Simulation summary

formula  system  method  remark  change in formation energy at -2% biaxial strain in the (001) plane [meV]
rock-salt TaC  Ni(Ta)  PBEsol  it may have changed its form; not checked against measurements  -210